Computed values

PBEsol gives monoclinic FeRu$_{3}$ (#12) (remark: not the ground state; without LO-TO splitting) a highest zone-center phonon frequency of 231 cm-1.